## amorphous SiO2 of ordinary density, built by bond switching, one CH4 molecule
transition-state theory on PBE0-D3(BJ) on r²SCAN+rVV10 geometries results
remark: not checked against measurements; the glass is a bond-switching model; uncertain by an order of magnitude or more; a real film may be far more permeable
log₁₀[P/(mol m⁻¹ s⁻¹ Pa⁻¹)] for the dilute gas at 25 °C, 5-cell median: -40.2
log₁₀[P/(mol m⁻¹ s⁻¹ Pa⁻¹)] for the dilute gas at 200 °C, 5-cell median: -31.1
log₁₀[P/(mol m⁻¹ s⁻¹ Pa⁻¹)] for the dilute gas at 400 °C, 5-cell median: -26.3
log₁₀[P/(mol m⁻¹ s⁻¹ Pa⁻¹)] for the dilute gas at 900 °C, 5-cell median: -21.5